{"formula": "hafnium(IV) oxide", "sg": "No. 29", "case": "Ta(Hf)–Y(Hf) pair, lowest-energy configuration for each charge state", "xc": "DD-r²SCAN", "remark": "not checked against measurements", "lowest eigenvalue of the elastic dipole tensor in charge state 0 (positive for lattice expansion) [eV]": 2.7, "median of the three elastic dipole tensor eigenvalues for the defect with charge 0 (positive when the crystal tends to expand) [eV]": 4.5, "largest principal value of the elastic dipole tensor in charge state 0 (positive for lattice expansion) [eV]": 8.7}
{"formula": "(101) surface of α-cristobalite SiO2 with 4.9 Q³ silanols/nm²", "case": "band of the Si-O stretch of OH bonded to Si (mixed with the motion of the slab's own bonds; the lower in wavenumber of 2 such; one mode per cell) at the reacting site before the step O-HfCl3* + N2H4 → O-HfCl2(NHNH2)* + HCl (earlier: HfCl4 binds at O-H and loses Cl as HCl), A_cell = 1.6 nm²", "xc": "GGA-PBEsol", "remark": "such values missed their lab check in r2SCAN+rVV10", "band position (harmonic approximation) [cm⁻¹]": 911}
{"formula": "the aqueous cleavage of the Si-Ge bond of Si(OH)3-Ge(SiH3)3 (a cluster model of SiGe) by F⁻", "case": "3 further explicit waters, etchant at 1 mol/L, associative path", "xc": "PBE0-D3(BJ)/SMD//B3LYP-D4", "remark": "this method missed its lab check; ωB97M-V's barriers for Ge and SiGe are far above those from measured etch rates", "Gibbs energy of activation at 25 °C taken as the largest increase from the reactants or any preceding minimum [kJ/mol]": 43.3, "log₁₀(k_TST/s⁻¹) per bond (25 °C, [etchant] = 1 M)": 5.2}
{"formula": "cubic diamond (carbon)", "case": "B(C)–Mg(C) pair, charge -1, atom: Mg with 12 C at 1.86 to 2.58 Å and 1 B at 1.90 Å, part of the defect", "xc": "PBEsol ΔSCF on r²SCAN geometries", "remark": "such values missed their lab check, which had only other elements; one k-point can split like atoms by about 0.3 eV; the frozen core may make Mg's shifts 10 to 20% too large", "ΔE_B(Mg 2p) relative to Mg_C (q = -2) [eV]": 2.38}